According to PET-OMAD-S (machine-learned potential), WS2 (space group P42/mnm) has a ΔEf of -0.50 eV atom⁻¹. As measured, WS2 (hexagonal, P63/mmc) has a formation enthalpy of -259.4 kJ/mol (298 K).